DFT results

| formula | symmetry | theory | result |
|---|---|---|---|
| C4H6N4O | No. 14 | r2SCAN+rVV10 | electrons per atom (filled shells, C 2p) 2.2; band centre from the valence band top (filled shells, C 2p) -6.01 eV; electrons per atom (filled shells, H 1s) 0.5; band centre from the valence band top (filled shells, H 1s) -7.52 eV; electrons per atom (filled shells, O 2p) 4.7; band centre from the valence band top (filled shells, O 2p) -3.40 eV |
| C11H7N5 | No. 9 | r2SCAN+rVV10 | electrons per atom (filled shells, C 2p) 2.7; band centre from the valence band top (filled shells, C 2p) -4.86 eV; electrons per atom (filled shells, H 1s) 0.7; band centre from the valence band top (filled shells, H 1s) -5.11 eV; electrons per atom (filled shells, N 2p) 3.3; band centre from the valence band top (filled shells, N 2p) -4.05 eV |